First-principles data

- amorphous HfO2 with 6.7×10¹⁴ OH/cm², reaction Hf(NMe2)4 → HfC8H24N4(H)* (in which the surface's O-H bond parts, with what it took from the surface in brackets; Hf(NMe2)4 = tetrakis(dimethylamido)hafnium) at a full inhibitor layer of chlorotrimethylsilane (bound by SiMe3Cl + H* → SiC3H9* + HCl; 2.5 per nm²), less one molecule per cell,, lateral cell area 1.19 nm², under 10 Pa of gas: transition-state theory on rev-vdW-DF2//r²SCAN+rVV10 (remark: not checked against measurements; a product has no bond to the surface, and might desorb; one patch of a glass that a learned potential made; the product can fall back, so it assumes a further step that takes 1 s; with estimated vibrations) log10 of the net turnover frequency in s⁻¹ at 150 °C, neglecting competing reactions -13.1, log10 of the net turnover frequency in s⁻¹ at 250 °C, neglecting competing reactions -14.6, log10 of the net turnover frequency in s⁻¹ at 350 °C, neglecting competing reactions -15.6
- 4H-SiC(0001), with one OH on each top Si atom, Si atom (in C3H9Si; bonded to 3 C, and to O of the surface) of the adsorbed product of the step O-H* + SiMe3(NMe2) → O-SiMe3* + HNMe2, coverage 1.02 per nm²: r²SCAN+rVV10 (remark: an idealized termination; the product may have lower forms) distance from Si to its nearest bonded C neighbour 1.86 Å, max. Si-C bond distance 1.88 Å, Si(adsorbate)-O(surface) bond distance 1.66 Å, Δz above the uppermost heavy atom of the adsorbate-free surface 1.7 Å
- amorphous InGaZnO4 with a low mass density of 5.53 g cm⁻³, In atom (neighbours O at 2.09, 2.14, 2.17, 2.19, 2.22 and 2.50 Å; nearest metal Zn at 2.96 Å; 4.31 Å from the defect) at an O vacancy holding one H (charge 0; as H on metal; the missing O was bonded to 3 In and 1 Ga; nearest metals Ga at 1.9 Å, In at 2.3 Å, In at 2.5 Å, In at 2.8 Å and In at 2.9 Å): HSE06 on r²SCAN geometries (remark: a learned potential made the glass; this form is never the stable one in HSE06) site-projected s spin magnetisation (PAW sphere) 0.001 electrons, p-electron spin moment of the atom within its PAW sphere 0.001 electrons, d-projected spin population within the atomic PAW sphere 0.001 electrons
- isolated neutral Se–Ru atom pair, interaction energy as a fraction of the bare internuclear repulsion, lowest state identified: scalar-relativistic r²SCAN (remark: not checked against measurements) screening function Φ(R = 0.3 Å) 0.130, screening function Φ(R = 0.35 Å) 0.101, screening function Φ(R = 0.4 Å) 0.0806, screening function Φ(R = 0.45 Å) 0.0657, screening function Φ(R = 0.5 Å) 0.0521, screening function Φ(R = 0.6 Å) 0.0334
- Si-doped polar orthorhombic (Pca2_1) ZrO2 with Si on 6.25% of the cation sites and uncompensated vacancies on 1.56% of the O sites, mechanically free, single Zr30Si2O63 SQS, monodomain, long axis as 1, polarization as 3, sign of P taken from the fluorite reference: r²SCAN+rVV10 clamped-ion piezoelectric coefficient e33 0.55 C m⁻², e33^int -2.14 C m⁻², C33 at fixed internal atomic coordinates 435 GPa
- CH3CO* → CH2CO* + H* on Ir(211): harmonic transition-state theory on RPBE//rev-vdW-DF2 log10 k_fwd (s⁻¹) at 200 °C 2.2, log10 k_fwd (s⁻¹) at 300 °C 4.0, log10 k_fwd (s⁻¹) at 400 °C 5.3, lg(k_rev/s⁻¹) at 300 °C, site-normalised, unit coverages 3.8
- CCHCHCHCC(ads) → CCHCHCHC(ads) + C(ads) on Rh(111): harmonic transition-state theory on r²SCAN+rVV10//rev-vdW-DF2 (remark: the same calculation in rev-vdW-DF2 missed its lab check on barriers; the slab's lower magnetic state isn't used) log10 k_fwd (s⁻¹) at 200 °C 4.9, log10 k_fwd (s⁻¹) at 300 °C 6.3, log10 k_fwd (s⁻¹) at 400 °C 7.3, lg(k_rev/s⁻¹) at 300 °C, site-normalised, unit coverages 0.2
- isolated neutral Mn–Tl atom pair, lowest-energy spin-unrestricted solution found: scalar-relativistic MP2 (remark: unlike r2SCAN's) number of excess majority-spin electrons at a distance of 2 Å 8
- an isolated pair of neutral Si and Bi atoms, lowest electronic state found, head-on collision, by centre-of-mass energy: scalar-relativistic Hartree-Fock (remark: not checked against measurements) r_min at 300 eV 0.845 Å, r_min at 1000 eV 0.598 Å, r_min at 3000 eV 0.4142 Å
- substitutional Al on Si sites at the (114)[1-10] symmetric tilt grain boundary of C11b-WSi2, one Si atom replaced by solute per 0.82 nm² of GB, 3.1 Å from the boundary plane: DFT-r2SCAN (remark: not checked against measurements) solute binding energy relative to a substitutional site in bulk WSi2, negative if bound -0.02 eV
- gas-phase reaction CuEt → CuH + C2H4: transition-state theory on CCSD(T)//PBE0-D3(BJ) (remark: not checked against measurements) log10 k_uni (s⁻¹) in the high-pressure limit at 200 °C -5.5, log10 k_uni (s⁻¹) in the high-pressure limit at 300 °C -2.3, log10 k_uni (s⁻¹) in the high-pressure limit at 400 °C 0.0
- α-quartz SiO2 in P3221, Sn on Si's site next to a vacancy of O, charge +2, atom: O with 1 Si at 1.63 Å and 1 Sn at 1.93 Å, 1.9 Å from the defect: HSE06 ΔSCF on r²SCAN geometries (remark: such values missed their lab check; an unsure alignment) ΔBE(O 1s) vs. defect-free bulk 1.07 eV
- fluorinated monoclinic ZrO2(001), with 7.5 bridging F per nm²: r²SCAN+rVV10 (remark: a thin slab's edges, which may be those of its other face) E_VBM − E_vac -8.13 eV, CBM energy relative to vacuum -3.70 eV
- Al(CH3)2Cp adsorbed on Al/Ir-terminated IrAl(110): detailed balance with unit sticking on optB88-vdW//rev-vdW-DF2 (remark: the same calculation in rev-vdW-DF2 missed its lab check on binding energies) log10(k_des/s⁻¹) at 200 °C -7.8, log10(k_des/s⁻¹) at 300 °C -2.7, log10(k_des/s⁻¹) at 400 °C 0.7
- (100) HfF4, reaction Hf* + 4 F* + 3 H2(g) → Hf vacancy + HfH3F(g) + 3 HF(g) at a top Hf atom (originally bonded to 6 F), 1.52 nm² surface cell: ωB97M-V//r²SCAN+rVV10 (remark: r2SCAN+rVV10 missed its lab check on which materials etch) overall reaction energy per atom removed 10.22 eV
- Y2Pt in Pnma, crystal structure from r2SCAN, cell edges b, a, c in order of increasing length: DFT-PBEsol (ρ₀λ)_a, constant mean free path 35.0 ×10⁻¹⁶ Ω m², ρ₀λ product along b (constant mean free path approximation) 14.3 ×10⁻¹⁶ Ω m², product of bulk resistivity and electron mean free path for current along c, with constant mean free path 21.6 ×10⁻¹⁶ Ω m², resistivity × mean free path (constant MFP, based on direction-averaged conductivity) 20.7 ×10⁻¹⁶ Ω m²
- non-crystalline In-Zn oxide of metal composition In:Zn = 1:2, O atom (bonded to 3 In and 1 Zn; 3.14 Å from the defect) at an O vacancy holding two H (charge +2; as one H on metal and a hydroxyl; the missing O was bonded to 2 In and 2 Zn; nearest metals Zn at 1.9 Å, In at 2.0 Å, In at 2.3 Å, Zn at 3.0 Å and Zn at 3.5 Å): DFT-r2SCAN (remark: not checked against measurements; a learned potential made the glass; without the cell's charged background, about 0.2 eV higher per unit of positive charge; with the core hole its sign may differ) initial-state O 1s core-level binding energy shift relative to the O average in the defect-free film 0.14 eV, change in the atom's initial-state O 1s binding energy on introducing the defect 0.20 eV
- sixth intermediate in the aqueous cleavage of the Si-N bond of Si(NH2)2F-NHSiH3 (a cluster model of silicon nitride) by acid hydrolysis with H3O⁺, 6 further explicit waters, etchant at 1 mol/L, associative path; at this point: adduct: ωB97M-V/SMD//B3LYP-D4 Si–N(leaving group) Wiberg bond index 0.45, net atomic charge of the silicon centre from intrinsic atomic orbitals 1.81 e, intrinsic atomic orbital (IAO) charge of the departing nitrogen -0.93 e
- amorphous GeS2, reaction Ge-S + HF → Ge-F + H-S of one molecule with one Ge-S bond, lowest found in a search over such bonds: rev-vdW-DF2 on r²SCAN+rVV10 geometries (remark: the same calculation in r2SCAN+rVV10 missed its lab check on reaction energies; a learned potential made the glass; the attacked bond doesn't fully break) reaction energy ΔE referenced to the isolated molecule and the bare glass, negative if favorable -0.69 eV
- non-crystalline Ga-Zn oxide of metal composition Ga:Zn = 1:1, O atom (bonded to 1 Ga and 3 Zn; 3.23 Å from the defect) at an O vacancy holding one H (charge +1; as H on metal; the missing O was bonded to 2 Ga and 1 Zn; nearest metals Zn at 1.9 Å, Ga at 2.1 Å, Ga at 2.2 Å, Ga at 3.2 Å and Zn at 3.2 Å): LAK on r²SCAN geometries (remark: such values missed their lab check; a learned potential made the glass) ¹⁷O quadrupolar coupling constant C_Q 3.11 MHz
- (110) silicon with HfO2 over an interlayer of SiO2, Si dangling bond (backed by three Si, a centre of the Pb family) (charge -1; 0.6 Å into the Si from the Si/SiO2 interface at the channel's lower face; nearest its centre are Si at 0.0 Å, Si at 2.3 Å and Si at 2.3 Å) in a stack: PBEsol on HSE06 geometries (remark: atoms' shifts narrowly missed their lab check; one small model of the interface) initial-state Si 2p binding energy shift due to the defect, for a single atom 3.9 Å from the defect centre -0.24 eV, initial-state O 1s binding energy shift due to the defect, for a single atom 4.0 Å from the defect centre -0.28 eV, initial-state Si 2p binding energy shift due to the defect, for a single atom 4.0 Å from the defect centre -0.33 eV
- intermediate in the aqueous oxidation of the Si-Si bond of Si(OH)3-SiH3 (a cluster model of silicon) by HO2⁻, 1 further explicit water, etchant at 1 mol/L, multistep oxidation; at this point: adduct: ωB97M-V/SMD//B3LYP-D4 Wiberg bond order (WBO) of the silicon–silicon bond to the leaving group 0.81, net atomic charge of the silicon centre from intrinsic atomic orbitals 1.54 e, intrinsic atomic orbital (IAO) charge of the departing silicon 0.25 e
- amorphous Si3N4 with 4.3 NH2 and 4.3 NH per nm², reaction CHO2* + H* → H2 + CO2* at a full inhibitor layer of HCOOH (bound by HCOOH + NH2* → CHO2* + NH3; 4.3 per nm²), 1.16 nm² cell: r²SCAN+rVV10 (remark: one patch of a glass that a learned potential made; the slab has a lower form) H-H separation at the saddle point (bond formed in the reaction) 0.80 Å, dTS(C–H) of the bond cleaved in the reaction 1.87 Å, dTS(N–H) of the bond cleaved in the reaction 1.77 Å, lower bound on the imaginary frequency along the reaction coordinate at the transition state 609 cm-1, ΔZPE‡ -0.22 eV
- F⁻ attack on a Si(OSiH3)3-OSiH3 cluster representing SiO2 with Si–O bond rupture in aqueous medium, 3 extra explicit H2O, [etchant] = 1 M, associative pathway: r²SCAN-D4/SMD//B3LYP-D4 (remark: this method missed its lab check; in ωB97M-V/SMD it lies below a neighboring minimum, so is no barrier from that side) activation free energy from the separated reactants to the first transition state (Si–F bond formation) at 25 °C 45.0 kJ mol⁻¹
- bare α-Al2O3(0001), C atom (bonded to 3 H and C; 3.1 Å above the adsorbate-free surface's top heavy atom) of intact adsorbed Ru(EtCp)2, coverage 0.73 per nm²: HSE06 ΔSCF on r²SCAN+rVV10 geometries (remark: its lab check passed, but had no case like this) C 1s core-electron binding energy (CEBE) from the adsorbate-free substrate's vacuum level on a scale anchored to one measured line 290.27 eV
- NH3/anatase TiO2(101) adsorption system with a bare substrate, undissociated, 0.86 molecules/nm²: RPA@PBEsol//r²SCAN+rVV10 Ead (negative values indicate attraction to the surface) -1.17 eV
- Mo(PF2)(PF3)2 on Mo(110): RPBE//rev-vdW-DF2 (remark: the same calculation in rev-vdW-DF2 missed its lab check) formation energy referenced to solid Mo and gas-phase HF, PH3 and H2 -4.31 eV
- isolated neutral B–Sr atom pair, lowest-energy electronic solution found, vs. two non-interacting atoms: scalar-relativistic MP2 (remark: not checked against measurements) interaction energy at a separation of 0.4 Å 827.8 eV, interaction energy at a separation of 0.45 Å 601.8 eV, interaction energy at a separation of 0.5 Å 448.3 eV, interaction energy at a separation of 0.6 Å 266.2 eV, interaction energy at a separation of 0.7 Å 168.0 eV, interaction energy at a separation of 0.8 Å 107.7 eV
- clean Ge(111)-2×2 with adatoms, neutral C atom on Ge's site, 1.66 nm² cell: HSE06-D3(BJ)//r²SCAN+rVV10 (remark: r2SCAN+rVV10 missed its lab check) segregation energy from the sixth atomic layer to an adatom's place (negative if favourable) 1.37 eV, segregation energy from the sixth atomic layer to the top atomic layer (a site that bears an adatom) (negative if favourable) 0.57 eV, segregation energy from the sixth atomic layer to the top atomic layer (a threefold site) (negative if favourable) -0.15 eV, 6th-to-2nd-layer segregation energy, negative when segregation is favoured -0.48 eV, segregation energy, 6th atomic layer → 3rd atomic layer (negative = favourable) -0.14 eV
- SiCl3N(CH3)2 adsorbed on Sc/Si-terminated ScSi(010) (axes c < a < b): detailed balance with unit sticking on optB88-vdW//rev-vdW-DF2 (remark: the same calculation in rev-vdW-DF2 missed its lab check on binding energies; some starts fell apart, so it may be short-lived) log10(k_des/s⁻¹) at 200 °C 5.5, log10(k_des/s⁻¹) at 300 °C 7.5, log10(k_des/s⁻¹) at 400 °C 8.8
- gaseous OsO2Cl⁺, singlet, cation of: chlorodioxoosmium: ωB97X-D3(BJ) net atomic charge of osmium in the Hirshfeld scheme 0.88 e, Hirshfeld net atomic charge on each oxygen -0.05 e, net atomic charge of chlorine in the Hirshfeld scheme 0.21 e
- isolated neutral Ca–Re atom pair, lowest-energy electronic solution found, vs. two non-interacting atoms: scalar-relativistic CCSD(T) (remark: not checked against measurements; lacks spin-orbit coupling, which matters here) interaction energy at a separation of 1 Å 142.9 eV, interaction energy at a separation of 1.1 Å 91.05 eV, interaction energy at a separation of 1.2 Å 58.96 eV, interaction energy at a separation of 1.3 Å 38.11 eV, interaction energy at a separation of 1.4 Å 24.41 eV, interaction energy at a separation of 1.5 Å 15.64 eV